a-SiO2/a-InGaZnO4 interface with a nearby oxygen vacancy, 1.3 Å from interface 1 in a-InGaZnO4, coordinated by 1 Ga and 2 In by TASK (remark: one site in one model; a metastable level in HSE06; not converged with the cell's size; the same calculation in HSE06 missed its lab check) -> E(+1/0) − EV, with EV of amorphous InGaZnO4 1.47 eV